DFT results

* (100) CsTiSeS2 surface (space group #2), 16.1 Å thick film: hybrid DFT (HSE06) surface energy 0.2 J/m2
* (10-10) CsVI3 surface (space group #194), 20.7 Å thick film: SevenNet-0+D3(BJ) (machine-learned potential) (remark: not the ground state) surface energy 0.1 J/m2
* (11-20) ordered SnS0.2Te0.8 surface (space group #166), 8.8 Å thick film: DFT (PBEsol) surface energy 0.3 J/m2
* (101) TiNb2Ga4 surface (space group #139), 12.6 Å thick film: MACE-MPA-0 (machine-learned potential) surface energy 1.2 J/m2
* KFeMo2O8 (space group P-3m1), (10-10) surface, 9.8 Å film: PET-OMat-S (machine-learned potential) surface energy 1.9 J/m2
* (010) YIr2B2 surface (space group #70), 9.2 Å thick film: r2SCAN+SOC (remark: doubtful: it includes the strain energy of another functional's geometry) surface energy 2.0 J/m2
* (010) Ag2In surface (space group #62), 6.3 Å thick film: PET-MAD-S 1.6 (machine-learned potential) surface energy 0.8 J/m2
* (001) Ti2Mo6Al surface (space group #12), 9.6 Å thick film: DFT (PBEsol) surface energy 2.8 J/m2
* (100) HfTiZnGa surface (space group #119), 4.1 Å thick film: hybrid DFT (HSE06) (remark: doubtful: it includes the strain energy of another functional's geometry) surface energy 1.8 J/m2
* (110) Ag3CuAl3 surface (space group #107), 6.3 Å thick film: MACE-MPA-0 (machine-learned potential) surface energy 0.9 J/m2
* (001) VP4 surface (space group #15), 10.8 Å thick film: DFT (LDA) (remark: doubtful: it includes the strain energy of another functional's geometry) surface energy 1.2 J/m2
* (001) VW2Si6 surface (space group #21), 19.3 Å thick film: PET-OMAD-S (machine-learned potential) surface energy 2.0 J/m2
* (111) L12 VPd3 surface, 11.1 Å thick film: r2SCAN+rVV10 surface energy 1.9 J/m2
* (010) TiPtGe2 surface (space group #26), 12.9 Å thick film: DFT (PBEsol) surface energy 1.5 J/m2
* (110) PdCrO4 surface (space group #109), 8.9 Å thick film: PET-OMat-S (machine-learned potential) surface energy 1.1 J/m2
* (110) Zr3In2Al surface (space group #123), 4.4 Å thick film: DFT (PBEsol) surface energy 1.5 J/m2